Within r2SCAN meta-GGA, Sc$_4$MnGe$_8$ (No. 25) is found to have a net moment of 0.00 μB/atom.
Within r2SCAN+rVV10 shifted to the HSE06 gap, Cs$_2$Au$_2$SnS$_4$ (No. 70) is found to have an onset of direct absorption at 1 per μm of 3.29 eV, a calculated onset above band gap of 0.29 eV, an onset of direct absorption at 10 per μm of 3.52 eV, a direct absorption at 589 nm of 0.00 per μm and an efficiency of an ideal solar cell 0.5 μm thick by direct absorption of 2.2 %.
Within r2SCAN + spin-orbit coupling, Tl$_3$As$_2$F$_9$ (No. 164) is found to have a r2SCAN gap with the coupling of 2.45 eV.
Within r2SCAN meta-GGA, Sc$_2$Pd$_2$Ga (No. 15) is found to have an interband ε2 (0.5 eV) of 92, an interband ε2 (0.75 eV) of 60, an interband ε2 (1 eV) of 40, an interband ε2 (1.25 eV) of 31, an interband ε2 (1.5 eV) of 22 and an interband ε2 (2 eV) of 14.
Within r2SCAN meta-GGA, Ba$_2$Rh$_3$IrGe$_4$ (No. 115) is found to have an interband ε2 (0.5 eV) of 25, an interband ε2 (0.75 eV) of 22, an interband ε2 (1 eV) of 19, an interband ε2 (1.25 eV) of 19, an interband ε2 (1.5 eV) of 22 and an interband ε2 (2 eV) of 13.
Within r2SCAN meta-GGA, Y$_2$AsSe (No. 123) is found to have a colour CIELAB (L*) of 52, a colour CIELAB (a*) of -3, a colour CIELAB (b*) of -9 and a colour CIELAB (C*) of 10.
Within r2SCAN meta-GGA, Pd$_3$InSb$_2$ (No. 63) is found to have an interband ε2 (3 eV) of 8.4 and an interband ε2 (5 eV) of 6.9.
Within r2SCAN meta-GGA, ReB2-type WB2 (P63/mmc) is found to have a shear modulus of 275 GPa, a Young's modulus of 643 GPa, a Poisson ratio of 0.17, a density of 11.9 g/cm³, a hydrostatic bulk modulus of 319 GPa and a universal anisotropy index of 0.28. Experimentally, WB2 (hexagonal) has a density of 12.75 g/cm³.